Computed values

Formula & System & Functional & Remark & Result \\
\hline
Ge(100)-(2×1), with one H on each dimer atom & etch step (*Ge)2GeI2 → the surface without it + GeI2(g) (GeI2 leaving; once the site has reacted with 1 HI), 1.28 nm² cell & r2SCAN+rVV10 & - & zero-point correction to the reaction energy (to the separated products) -0.05 eV \\
Si$_{0.5}$Ge$_{0.5}$(100)-(2×1):H (one H per dimer atom) & etch step (*Ge)(*Si)(*SiH)GeH + F2(g) → (*Si)(*SiH)GeHF + *GeF (F2 breaking the Ge-Ge back bond), initial Ge coordination: H 1.54, Si 2.40, Si 2.46, Ge 2.44 Å, 2.44 Å bond broken, cell area 1.22 nm² & r2SCAN+rVV10 & one random arrangement of the alloy & zero-point correction to the reaction energy (from the separated reactants to the product) 0.04 eV \\